DFT results

With PET-MAD-S 1.6 (machine-learned potential), we obtain for monoclinic Mg<sub>2</sub>La<sub>3</sub>In<sub>4</sub> in C2/m, #12 (remark: without LO-TO splitting) a maximum zone-center phonon frequency (no LO-TO splitting) of 262 1/cm.

Calculations on Pd6Zn2B in Fm-3m with PET-MAD-S 1.6 (machine-learned potential) (remark: without LO-TO splitting) yield a maximum zone-center phonon frequency (no LO-TO splitting) of 604 1/cm.

Calculations on SrCa8Pd6 in R-3 with PBEsol (remark: without LO-TO splitting) yield a maximum zone-center phonon frequency (no LO-TO splitting) of 222 1/cm.

Calculations on tetragonal NbW<sub>2</sub>Si<sub>6</sub> in I4/mmm, #139 with PBEsol (remark: without LO-TO splitting) yield a maximum zone-center phonon frequency (no LO-TO splitting) of 427 1/cm.

With r2SCAN, we obtain for trigonal Co<sub>2</sub>NiCu in P3m1, #156 (remark: without LO-TO splitting) a maximum zone-center phonon frequency (no LO-TO splitting) of 317 1/cm.

Calculations on rhombohedral AuCrTe<sub>2</sub> in R-3m, #166 with PET-OMat-S (machine-learned potential) (remark: without LO-TO splitting) yield a maximum zone-center phonon frequency (no LO-TO splitting) of 240 1/cm.

Calculations on orthorhombic ZnGaSnSb<sub>3</sub> in Imm2, #44 with PBEsol (remark: without LO-TO splitting) yield a maximum zone-center phonon frequency (no LO-TO splitting) of 209 1/cm.

Calculations on orthorhombic Fe<sub>3</sub>Co<sub>2</sub>Pt<sub>4</sub>Ni in Pmm2, #25 with PBEsol (remark: without LO-TO splitting) yield a maximum zone-center phonon frequency (no LO-TO splitting) of 258 1/cm.

With rVV10, we obtain for orthorhombic ZrSnSe<sub>4</sub> in Cmc2<sub>1</sub>, #36 (remark: without LO-TO splitting) a maximum zone-center phonon frequency (no LO-TO splitting) of 274 1/cm.

Calculations on orthorhombic GaAl<sub>4</sub>PAs<sub>4</sub> in Imm2, #44 with PET-MAD-S 1.6 (machine-learned potential) (remark: without LO-TO splitting) yield a maximum zone-center phonon frequency (no LO-TO splitting) of 424 1/cm.

With PBEsol, we obtain for monoclinic Hf<sub>3</sub>Ni<sub>2</sub>Si<sub>4</sub> in C2/m, #12 (remark: without LO-TO splitting) a maximum zone-center phonon frequency (no LO-TO splitting) of 469 1/cm.

With PBEsol, we obtain for Sc5Rh6Ga in Immm (remark: without LO-TO splitting) a maximum zone-center phonon frequency (no LO-TO splitting) of 314 1/cm.

Calculations on Sc2RuPd in P4/mmm with PBEsol (remark: without LO-TO splitting) yield a maximum zone-center phonon frequency (no LO-TO splitting) of 325 1/cm.

Calculations on tetragonal CaMgGe in P4/nmm, #129 with PET-OMat-S+D3(BJ) (machine-learned potential) (remark: without LO-TO splitting) yield a maximum zone-center phonon frequency (no LO-TO splitting) of 288 1/cm.

Calculations on rhombohedral TaVMoC<sub>2</sub> in R3m, #160 with MACE-MPA-0 (machine-learned potential) (remark: without LO-TO splitting) yield a maximum zone-center phonon frequency (no LO-TO splitting) of 626 1/cm.

With PBEsol, we obtain for tetragonal ScZr<sub>4</sub>Ru<sub>5</sub> in P4/mmm, #123 (remark: without LO-TO splitting) a maximum zone-center phonon frequency (no LO-TO splitting) of 309 1/cm.

With r2SCAN, we obtain for tetragonal MgYPt<sub>2</sub> in P4/mmm, #123 (remark: doubtful: it relaxed to a cell whose proportions differ from the given one's by over 8%; without LO-TO splitting) a maximum zone-center phonon frequency (no LO-TO splitting) of 298 1/cm.

With EAM (force field), we obtain for trigonal CoAg<sub>3</sub>Cu<sub>2</sub> in P3m1, #156 (remark: without LO-TO splitting) a maximum zone-center phonon frequency (no LO-TO splitting) of 251 1/cm.

Calculations on orthorhombic MgTiAu<sub>4</sub> in Cmmm, #65 with MACE-MPA-0 (machine-learned potential) (remark: without LO-TO splitting) yield a maximum zone-center phonon frequency (no LO-TO splitting) of 244 1/cm.

Calculations on orthorhombic HfZrN<sub>2</sub> in Pmmn, #59 with PBEsol (remark: without LO-TO splitting) yield a maximum zone-center phonon frequency (no LO-TO splitting) of 651 1/cm.

With PET-OMat-S (machine-learned potential), we obtain for tetragonal Ag<sub>3</sub>Cu<sub>2</sub> in P4/mmm, #123 (remark: without LO-TO splitting) a maximum zone-center phonon frequency (no LO-TO splitting) of 211 1/cm.

With PBEsol, we obtain for triclinic Sc<sub>8</sub>Hf<sub>2</sub>Zr in P-1, #2 (remark: doubtful: it relaxed to a cell whose proportions differ from the given one's by over 8%; without LO-TO splitting) a maximum zone-center phonon frequency (no LO-TO splitting) of 215 1/cm.

With SevenNet-0 (machine-learned potential), we obtain for trigonal Ni<sub>2</sub>AuSn<sub>2</sub> in P3m1, #156 (remark: without LO-TO splitting) a maximum zone-center phonon frequency (no LO-TO splitting) of 200 1/cm.

Calculations on monoclinic Mn<sub>2</sub>Fe<sub>3</sub>Co<sub>2</sub> in C2/m, #12 with MEAM (force field) (remark: without LO-TO splitting) yield a maximum zone-center phonon frequency (no LO-TO splitting) of 294 1/cm.

Calculations on trigonal ZnBi<sub>2</sub>O<sub>6</sub> in P-31m, #162 with PBEsol (remark: without LO-TO splitting) yield a maximum zone-center phonon frequency (no LO-TO splitting) of 535 1/cm.

Calculations on Hf4ZrRh in P4/mmm with PET-OMat-S (machine-learned potential) (remark: without LO-TO splitting) yield a maximum zone-center phonon frequency (no LO-TO splitting) of 150 1/cm.

With PET-OMAD-S (machine-learned potential), we obtain for monoclinic W<sub>2</sub>P<sub>3</sub> in C2/m, #12 (remark: without LO-TO splitting) a maximum zone-center phonon frequency (no LO-TO splitting) of 466 1/cm.

Calculations on tetragonal Y<sub>4</sub>AgAl<sub>3</sub> in P4/mmm, #123 with PET-MAD-S 1.6 (machine-learned potential) (remark: without LO-TO splitting) yield a maximum zone-center phonon frequency (no LO-TO splitting) of 240 1/cm.

Calculations on tetragonal V<sub>2</sub>RhGa in I4/mmm, #139 with PET-OMat-S (machine-learned potential) (remark: without LO-TO splitting) yield a maximum zone-center phonon frequency (no LO-TO splitting) of 291 1/cm.

With PET-OMat-S (machine-learned potential), we obtain for Ta3S4 in P63/m (remark: without LO-TO splitting) a maximum zone-center phonon frequency (no LO-TO splitting) of 394 1/cm.

With PET-OMAD-S (machine-learned potential), we obtain for Zr6CuAs2 in P-62m (remark: without LO-TO splitting) a maximum zone-center phonon frequency (no LO-TO splitting) of 237 1/cm.

With PBEsol, we obtain for trigonal ZrMoN<sub>2</sub> in P31m, #157 (remark: without LO-TO splitting) a maximum zone-center phonon frequency (no LO-TO splitting) of 678 1/cm.